Calculated properties

Within transition-state theory on optB88-vdW//r2SCAN+rVV10, the reaction N-H* + SiH2(NEt2)2 → N-SiH2(NEt2)* + HNEt2 (SiH2(NEt2)2 = bis(diethylamino)silane) on amorphous Si$_{3}$N$_{4}$ with 4.3×10¹⁴ cm⁻² NH$_{2}$ and 4.3×10¹⁴ cm⁻² NH (cell footprint 2.33 nm², gas pressure set to 10 Pa) (remark: r2SCAN+rVV10 missed its lab check on sticking probabilities; its edge-sharing tetrahedra may be unusually reactive; one patch of a glass that a learned potential made; the slab has a lower form) is found to have a log10 of the net rate per site in s⁻¹, ignoring competing reactions (150 °C) of -7.1, a log10 of the net rate per site in s⁻¹, ignoring competing reactions (250 °C) of -6.4, a log10 of the net rate per site in s⁻¹, ignoring competing reactions (350 °C) of -5.9 and a log10 of the net rate per site in s⁻¹, ignoring competing reactions (450 °C) of -5.5.
Within transition-state theory on rev-vdW-DF2//r2SCAN+rVV10, the reaction O-H* + RuCpEt(CO)2 → O-Ru(C5H5)(CO)2* + C2H6 (RuCpEt(CO)2 = dicarbonyl(cyclopentadienyl)(ethyl)ruthenium) at a full inhibitor layer of (dimethylamino)trimethylsilane (bound by SiMe3(NMe2) + H* → SiC3H9* + C2H7N; 2.8 per nm²), less one molecule per cell, on amorphous SiO2 with 4.1 OH per nm² (1.45 nm² cell, gas at 10 Pa) (remark: not checked against measurements; a spectator ligand has slipped on or left its metal; one patch of a glass that a learned potential made; the slab has a lower form; with estimated vibrations) is found to have a log10 of the net rate per site in s⁻¹, ignoring competing reactions (150 °C) of -26.0, a log10 of the net rate per site in s⁻¹, ignoring competing reactions (250 °C) of -21.2 and a log10 of the net rate per site in s⁻¹, ignoring competing reactions (350 °C) of -18.0.
The reaction MeSH → SMe* + H* (by S-H scission; MeSH = methanethiol) on a-Al$_{2}$O$_{3}$ slab with 7.2 surface OH per nm² (cell footprint 1.11 nm², gas pressure set to 10 Pa) was studied in transition-state theory on rev-vdW-DF2//r2SCAN+rVV10 (remark: this method missed its lab check on sticking probabilities; one patch of a glass that a learned potential made; the product can fall back, so it assumes a further step that takes 1 s; the slab has a lower form; with estimated vibrations), where its log10 of the net rate per site in s⁻¹, ignoring competing reactions (150 °C) equals -9.0, its log10 of the net rate per site in s⁻¹, ignoring competing reactions (250 °C) equals -9.6, its log10 of the net rate per site in s⁻¹, ignoring competing reactions (350 °C) equals -10.0 and its log10 of the net rate per site in s⁻¹, ignoring competing reactions (450 °C) equals -10.3.
The reaction RuCp2 → C10H9Ru* + H* (by C-H scission; RuCp2 = bis(cyclopentadienyl)ruthenium) at a full inhibitor layer of bis(dimethylamino)dimethylsilane (bound by SiMe2(NMe2)2 → SiC6H17N2* + ½ H2; 1.9 per nm²) on bare ruthenium(0001) (cell footprint 1.57 nm², gas pressure set to 10 Pa) was studied in transition-state theory on optB88-vdW//r2SCAN+rVV10 (remark: not checked against measurements; an unconfirmed saddle; assumes that the H is carried off; the inhibitors move aside, over an unknown barrier; with estimated vibrations), where its log10 of the net rate per site in s⁻¹, ignoring competing reactions (150 °C) equals -7.2, its log10 of the net rate per site in s⁻¹, ignoring competing reactions (250 °C) equals -5.9 and its log10 of the net rate per site in s⁻¹, ignoring competing reactions (350 °C) equals -5.0.
Within transition-state theory on r2SCAN+rVV10, the reaction Hf(NEtMe)4 → Hf(NEtMe)3* + NEtMe* (Hf(NEtMe)4 = tetrakis(ethylmethylamido)hafnium) at a full inhibitor layer of acetylacetone (enol) (bound by Hacac → C5H7O2* + ½ H2; 2.7 per nm²) on bare tungsten(110) (cell footprint 1.48 nm², gas pressure set to 10 Pa) (remark: not checked against measurements; from a constrained structure, not a true saddle; the final products' energy is unknown; with estimated vibrations) is found to have a log10 of the net rate per site in s⁻¹, ignoring competing reactions (150 °C) of -73.4, a log10 of the net rate per site in s⁻¹, ignoring competing reactions (250 °C) of -60.7 and a log10 of the net rate per site in s⁻¹, ignoring competing reactions (350 °C) of -52.1.